Computed values

Q: What does RPBE//rev-vdW-DF2 give for the reaction Ru(CO)* → Ru* + CO* on Ru(0001) precovered with 9.8 CO per nm² (lateral cell area: 1.02 nm²) (remark: only an estimate, as no saddle converged)?
A: The difference in gas-referenced transition-state energy between the covered and clean surfaces (covered − clean) is 1.46 eV.

Q: What does rev-vdW-DF2 give for the reaction of adsorbed N₂H₄ with adsorbed F to give adsorbed NH₂NH and adsorbed HF on Mo(110) pre-covered with 10.7 F atoms per nm² (lateral cell area: 1.12 nm²) (remark: this method missed its lab check on clean surfaces' barriers; the layer has a lower arrangement that the search missed; the layer rearranges into a higher form than its reference, and a lower one may exist)?
A: The difference in gas-referenced transition-state energy between the covered and clean surfaces (covered − clean) is 0.28 eV.